[r2SCAN meta-GGA] Rb2Sb2STeSe2 (P1, #1) (remark: doubtful: the cell and its end members may not have kept one structure): enthalpy of mixing ΔH_mix from the P1 end members Rb2Sb2SSe3 and Rb2Sb2STe3 = 6.340 meV per atom